DFT results

| Formula | Space group | Functional | Result |
|---|---|---|---|
| Eu<sub>3</sub>Gd(PO<sub>4</sub>)<sub>4</sub> | Cm, monoclinic | r²SCAN | number of electrons in occupied 4f states per Gd atom 7.1; occupied Gd 4f band center relative to the valence band maximum -2.35 eV; number of electrons in occupied 3p states per P atom 1.0; occupied P 3p band center relative to the valence band maximum -5.14 eV; number of electrons in occupied 2p states per O atom 4.9; occupied O 2p band center relative to the valence band maximum -2.71 eV |
| KNiGa2(PO4)3·2H2O | C2/c | r²SCAN+U | number of electrons in occupied 4p states per Ga atom 0.8; occupied Ga 4p band center relative to the valence band maximum -5.33 eV; number of electrons in occupied 1s states per H atom 0.4; occupied H 1s band center relative to the valence band maximum -7.03 eV; number of electrons in occupied 3p states per P atom 1.1; occupied P 3p band center relative to the valence band maximum -5.23 eV |
| PtAlGe | F-43m | r²SCAN | number of electrons in occupied 5d states per Pt atom 9.0; occupied Pt 5d band centre relative to E<sub>F</sub> -4.33 eV; number of electrons in occupied 3p states per Al atom 1.9; occupied Al 3p band centre relative to E<sub>F</sub> -4.49 eV; number of electrons in occupied 4s states per Ge atom 1.4; occupied Ge 4s band centre relative to E<sub>F</sub> -8.83 eV |
| FeNiCuGe<sub>2</sub> | Pmma, orthorhombic | r²SCAN | number of electrons in occupied 4s states per Ge atom 1.5; occupied Ge 4s band centre relative to E<sub>F</sub> -9.42 eV; number of electrons in occupied 4p states per Ge atom 3.0; occupied Ge 4p band centre relative to E<sub>F</sub> -4.12 eV |
| kesterite Cu2ZnSnSe4 | I-4 | r²SCAN | number of electrons in occupied 5p states per Sn atom 2.0; number of electrons in occupied 4p states per Se atom 4.8; occupied Se 4p band center relative to the valence band maximum -3.75 eV |
| ScHfRh4Si2 | Amm2 | r²SCAN | number of electrons in occupied 3d states per Sc atom 1.8; occupied Sc 3d band centre relative to E<sub>F</sub> -2.51 eV; number of electrons in occupied 5d states per Hf atom 2.9; occupied Hf 5d band centre relative to E<sub>F</sub> -3.08 eV; number of electrons in occupied 4d states per Rh atom 8.4; occupied Rh 4d band centre relative to E<sub>F</sub> -3.05 eV |
| Fr2NaMoF6 | Fm-3m | r²SCAN+U | number of electrons in occupied 4d states per Mo atom 3.9; occupied Mo 4d band center relative to the valence band maximum -2.29 eV; number of electrons in occupied 2p states per F atom 5.7; occupied F 2p band center relative to the valence band maximum -3.79 eV |
| NaGaF4 | Pbcn | r²SCAN | number of electrons in occupied 4s states per Ga atom 0.4; occupied Ga 4s band center relative to the valence band maximum -5.03 eV; number of electrons in occupied 4p states per Ga atom 0.6; occupied Ga 4p band center relative to the valence band maximum -2.97 eV; number of electrons in occupied 2p states per F atom 5.7; occupied F 2p band center relative to the valence band maximum -1.45 eV |